Calculated properties

HSE06 predicts that a Ni-on-Ga substitution (Ni_{Ga}) in luzonite-type Ga3AlAs4 (chemically ordered alloy) has a distance between Ni and its nearest neighbor As in the 0 charge state of 2.37 Å, a distance of the Ni atom from the lattice site, charge 0 of 0.02 Å, a distance between Ni and its nearest neighbor As in the -1 charge state of 2.38 Å, a distance of the Ni atom from the lattice site, charge -1 of 0.14 Å, a distance between Ni and its nearest neighbor As in the -2 charge state of 2.36 Å and a distance of the Ni atom from the lattice site, charge -2 of 0.01 Å.

HSE06 gives a Hg-on-Ge substitution (Hg_{Ge}) in argutite (germanium dioxide) (lowest-energy configuration for each charge state) (remark: the supercell may bias an open shell's anisotropy; not checked against measurements) a lowest diagonal component of the elastic dipole tensor in its principal axes, for charge state -1 and a Fermi level at the valence band edge (positive if it swells the crystal) of 16.2 eV, an intermediate principal value of the elastic dipole tensor (positive = expansive) for charge state -1, Fermi level at the VBM of 27.4 eV and a largest eigenvalue of the defect force-dipole tensor at charge -1, with the Fermi level at the valence band edge (positive when the defect expands the lattice) of 33.2 eV.

r²SCAN+rVV10 predicts that a single Pb adatom on Si(111), with one F on each top Si atom (remark: this method missed its lab check on metal adatoms; the adatom is metastable, as it's lower once it enters or rearranges the surface; an idealized termination) has an E_ads (vs. isolated atom, negative = bound) of -1.048 eV.

rev-vdW-DF2//r²SCAN+rVV10 gives the ligand transfer F* + SiCl2(CH3)2 → Cl* + SiFCl(CH3)2, which hands Cl to a top Al atom (originally bonded to 2 O and 2 F) on F-terminated α-Al2O3(0001) (10.2 F/nm²) (1.37 nm² supercell) (remark: not checked against measurements; the starting site has a lower form) an energy of the deepest well located, relative to the separated reactants of -1.01 eV and a reaction energy from the most stable bound state found to the separated products of 0.79 eV.

CCSD(T)//ωB97X-D3(BJ) predicts that gaseous Fe(CO)3(NH3) (name: amminetricarbonyliron) (remark: not checked against measurements; a large triples correction; spin-contaminated; a ground state's spin is unsure) has an ionization energy (adiabatic) of 6.67 eV.

HSE06 ΔSCF gives an In atom (bonded to 6 O at 2.09 to 2.38 Å; 2.3 Å from the defect's centre; 2.8 Å into the amorphous InGa3Zn2O8 from the interface) at interstitial H (charge +1; 0.9 Å into the amorphous InGa3Zn2O8 from the interface) in a stack of amorphous HfO2/amorphous InGa3Zn2O8 heterostructure (remark: atoms' shifts narrowly missed their lab check; one small model of the interface) a ΔEB(In 3d) relative to the same atom in the defect-free system of 0.47 eV.

HSEsol gives a Sc-on-Si substitution neighboring a vanadium-on-Si substitution in 4H-silicon carbide in P63mc, #186 (lowest-energy configuration for each charge state) (remark: not checked against measurements) a lowest diagonal component of the elastic dipole tensor in its principal axes, for charge state +1 and a Fermi level at the valence band edge (positive if it swells the crystal) of 7.9 eV, an intermediate principal value of the elastic dipole tensor (positive = expansive) for charge state +1, Fermi level at the VBM of 17.6 eV and a largest eigenvalue of the defect force-dipole tensor at charge +1, with the Fermi level at the valence band edge (positive when the defect expands the lattice) of 20.6 eV.

rev-vdW-DF2//r²SCAN+rVV10 gives the reaction SiH2Cl2(g) + H* → SiHCl2* + H2(g) (exchange with a surface group; the two bonds swap partners) at a surface Sn atom next to Ge on hydrogen-passivated germanium (001) surface with 2×1 periodicity (2.56 nm² supercell) (remark: not checked against measurements) an E_ads before reaction (negative = bound) of -0.24 eV, a reaction energy ΔE, separated reactants → separated products of -0.47 eV, an energy change from separated reactants to products still adsorbed on the surface of -0.53 eV and an energy of desorption of the gaseous product of 0.06 eV.